First-principles data

orthorhombic BaSnO3 (No. 74), +0.8% uniaxial strain along [001]
functional: DFT (PBEsol)
cell parameter a: 5.825 Å
unit cell dimension b: 8.234 Å
unit-cell parameter c: 5.898 Å
ρ: 7.138 g/cm^3
mean nearest-neighbour distance: 2.220 Å
smallest first-neighbour distance of tin: 2.062 Å
observed: unstrained BaSnO3 (cubic, Pm-3m): density 7.24 g/cm³ (298 K)

cubic Li5PO (No. 216)
functional: DFT (PBEsol)
effective mass of electrons: 0.15 m₀